Calculated properties

With r2SCAN+rVV10, we obtain for the reaction As-Se + H2 → As-H + H-Se of one molecule with one As-Se bond in non-crystalline As2Se3 (one 2.44 Å bond in a 84° As–Se–As bridge, selected for low TS energy, attacked As center bearing 3 Se, leaving Se shared by 2 As, evaluated prior to the molecule's arrival) (remark: a learned potential made the glass) an attacked-As Bader charge of 0.56 e and a Bader charge of the leaving selenium of -0.36 e.